DFT results

1. DyBi2O4Cl [P4/mmm, no. 123]: r2SCANh, of the electrons alone, at long wavelengths birefringence 0.143, refractive index n 2.205
2. MgGaF5 [C2221]: r2SCAN0, of the electrons alone, at long wavelengths birefringence 0.018, refractive index n 1.426